[HSE06 with spin-orbit coupling where it matters, averaged at 300 K, over all directions] CsInTe2 [I-4m2], carriers: both: mean hole mass in HSE06 = 0.95 mₑ